## SnGeSeTe [R3m], (11-20) surface, 6.3 Å film
revPBE results
electron affinity: 3.84 eV

## Cs2S3 [Cmc2_1], (100) facet, 15.1 Å film
PW91 results
remark: doubtful: it includes the strain energy of another functional's geometry
surface energy: 0.14 J/m²

## MgCdTe2 [R3m], vanadium at the Cd position, under +0.75% of biaxial strain in the (0001) plane ({111} on the underlying cubic axes), 14.3% V
PBEsol results
lattice constant a: 4.613 Å
lattice constant c: 22.17 Å
mean distance from the doped site to its 4 nearest neighbours: 2.706 Å
change in volume per atom: -0.198 %

## Sc4AlInN6 [Cm]
PBE results
energy of formation: -1.35 eV per atom